Simulation summary

monoclinic Zr2Ti2Se5S3 (No. 8) by r2SCAN+D3(BJ) -> mixing energy relative to ZrTiSe4 and ZrTiS4 in the P2/m structure -4.153 meV atom⁻¹